Computed values

crystal & space group & system & functional & remark & result & measured \\
\hline
ZrTiC & No. 74 & wavelength: 633, thickness: 10 & PBEsol & - & plasma energy (minimum over polarisation directions) 1.95 eV; second-largest principal plasma energy ħω_p as a fraction of the largest 0.91; reflectivity R(λ = 633 nm) 52 %; plasmonic FOM (−Re ε/Im ε) at 633 nm 0.17; L* value 71; CIELAB a* 7 & - \\
Mg$_{2}$GaSbN$_{4}$ & No. 7 & - & r2SCAN+rVV10 & - & average volume per atom 13 Å³ per atom & - \\
TiGe$_{4}$O$_{10}$ & No. 2 & (100) facet & r²SCAN & - & surface energy 1.1 J/m² & - \\
Sc$_{4}$C$_{3}$ & No. 220 & - & r²SCAN & - & shear modulus μ 70 GPa; Young's modulus of elasticity 176 GPa & - \\
Li$_{2}$PbGeS$_{4}$ & No. 121 & - & r2SCAN+rVV10 & - & magnetization M 0.0 μ_B/atom & - \\
Li$_{2}$Sr$_{2}$Mg$_{15}$ & No. 166 & - & r²SCAN & - & mass density 1.88 g cm⁻³; ΔE vs. competing phases 19 meV/atom; cohesive energy E$_{c}$ 1.75 eV/atom; density of states at the Fermi level 0.43 per eV per atom & - \\
InGa3Se4 & P63mc & - & HSE06 & - & calculated smallest direct gap 1.55 eV & - \\
Fe$_{3}$Co$_{7}$ & No. 12 & - & Meep, on r2SCAN & - & WGP extinction ratio at 248 nm 18.4 dB; optical transmission through the wire-grid polarizer (WGP) at 248 nm 48 % & - \\
Li3Ni2Al3 & P-62m & (11-20) surface & r²SCAN & - & surface energy 1.3 J/m² & - \\
α-quartz SiO2 & P3221 & - & r²SCAN & - & phononic thermal conductivity κ$_{ph}$ parallel to the crystallographic a axis at 300 K from the BTE at the r2SCAN level 4.76 W/(m·K); b-axis lattice thermal conductivity at 300 K from the Boltzmann transport equation with r2SCAN 4.76 W/(m·K); r2SCAN BTE lattice thermal conductivity along c at 300 K 8.40 W/(m·K); κ-weighted median phonon MFP (r2SCAN, BTE, 300 K) 6.9 nm; isotopically pure average lattice thermal conductivity at 300 K (r2SCAN, BTE) 6.00 W/(m·K); Γ$_{4ph}$/Γ$_{total}$ of heat-carrying phonons at 300 K (r2SCAN, BTE) 29.0 % & thermal conductivity = 6.21 W/(m K) (α-quartz, single crystal, in the basal plane, 300 K), thermal conductivity = 11.4 W/(m K) (quartz, single crystal, along c, 273 K) \\
orthorhombic perovskite YbVO$_{3}$ & - & - & r²SCAN & - & mass density 8.31 g cm⁻³; ΔE vs. competing phases -47 meV/atom; cohesive energy E$_{c}$ 6.20 eV/atom & - \\
TiTa5C4 & C2/m & - & the Boltzmann equation for a metal (r2SCAN, scaled by Ziman's formula, with PBEsol's spin-orbit correction) & - & resistivity due to phonon scattering at 77 K, calculated with Ziman's formula 4.72 μΩ·cm & - \\
Y$_{3}$InTe$_{2}$ & No. 71 & temperature: 300, mass of: In, mass: 27.0 & Boltzmann equation in r2SCAN+rVV10, with In's mass set to 27 & without scattering by electrons; metallic, and in good metals electrons carry most of the heat; the lattice part leaves out scattering by electrons, so may be too high & κ$_{L}$ along b at 300 K (r2SCAN, phonon BTE, modified mass for one element) 24.05 W/(m·K); κ$_{L}$ along c at 300 K (r2SCAN BTE, mass of one atomic species changed) 16.09 W/(m·K) & - \\
CeHf$_{3}$O$_{8}$ & No. 1 & - & r2SCAN, of the electrons alone, at long wavelengths & - & birefringence 0.053; RI 2.315 & - \\
InZr2Te4 & C2/m & - & r2SCAN, from the optical spectrum & - & plasma frequency of the Drude term 2.58 eV & - \\
Sr$_{6}$MgSn(BO$_{3}$)$_{6}$ & No. 148 & - & r²SCAN & - & compression modulus 88 GPa & - \\
Zn$_{2}$AlO$_{2}$N & No. 36 & (100) facet & r²SCAN & - & IP 5.8 eV & - \\
Ta$_{2}$Si & No. 62 & (112) facet & r²SCAN & - & work function φ 4.3 eV & - \\
stannite Cu$_{2}$ZnSiTe$_{4}$ & No. 121 & - & HSE06 & - & largest principal value of the lattice thermal conductivity tensor at 300 K (HSE06) 7.75 W/(m·K) & - \\
HfAu & No. 123 & (112) facet & r²SCAN & - & surface energy 1.6 J/m² & - \\
SmPdGa$_{3}$ & No. 119 & - & r2SCAN, from the optical spectrum & - & plasma frequency of the Drude term 5.18 eV & - \\
KSbS$_{2}$ & No. 15 & - & BSE on r2SCAN & - & S K-edge XLD 0.19 Mb; Bethe-Salpeter exciton binding energy E$_{b}$ of the first S 1s absorption peak 0.7 eV & - \\
L12 MnNi3 & Pm-3m & - & r²SCAN & - & bandwidth of hyperbolic dispersion 0.00 eV; C*$_{ab}$ 7; L* value 83; CIELAB a* -6; CIELAB b* 2; plasma energy (minimum over polarisation directions) 5.88 eV & - \\
CaCu5-type SrCu$_{5}$ & No. 191 & (20-21) facet & r²SCAN & - & work function φ 3.2 eV & - \\
AgZn$_{2}$GaS$_{4}$ & No. 121 & - & r2SCAN+rVV10 & - & maximum directional lattice thermal conductivity at 300 K from the Boltzmann transport equation with r2SCAN 4.79 W/(m·K) & - \\
La$_{2}$PdSe$_{3}$ & No. 62 & (101) facet & r2SCAN+rVV10 & - & IP 3.9 eV & - \\
MgCd$_{2}$ZnSe$_{4}$ & No. 82 & - & Boltzmann equation in r2SCAN+rVV10 & - & proportion of κ$_{L}$ due to wave-like phonon tunnelling at 300 K (Boltzmann equation, r2SCAN) 1.79 %; κ$_{L}$ anisotropy (max/min) at 300 K from the r²SCAN phonon BTE 1.09; r2SCAN BTE phonon thermal conductivity κ$_{ph}$ in the direction of poorest heat conduction at 300 K 4.80 W/(m·K); ⟨Γ/ω⟩ (phonon BTE, r2SCAN, 300 K) 1.48 %; direction-averaged lattice contribution to the thermal conductivity at 300 K from Boltzmann transport theory at the r2SCAN level 5.07 W/(m·K) & - \\
Mn$_{2}$FeSbO$_{6}$ & No. 14 & - & Boltzmann equation in r2SCAN+U & without scattering by spins & κ$_{lat}$ anisotropy ratio (max/min) at 300 K from BTE calculations using r2SCAN with a Hubbard U correction 1.12; lattice thermal conductivity along the least conductive direction at 300 K (BTE, r2SCAN+U) 3.22 W/(m·K); average lattice thermal conductivity at 300 K from the Boltzmann transport equation with r2SCAN+U 3.43 W/(m·K) & - \\
α-quartz-type FePO$_{4}$ & - & - & r²SCAN & - & shear modulus μ 18 GPa; Young's modulus of elasticity 44 GPa & - \\
Rb$_{2}$WO$_{4}$ & No. 12 & (40-1) facet & r2SCAN+rVV10 & - & surface energy 0.3 J/m² & - \\
Ca(SH)Br & No. 186 & - & r2SCAN+rVV10 & - & mass density 2.61 g cm⁻³; ΔE vs. competing phases 29 meV/atom; cohesive energy E$_{c}$ 3.80 eV/atom & - \\
KNi3S3 & P63/m & - & r2SCAN+rVV10 & - & calculated band gap E$_{g}$ 0.0 eV & - \\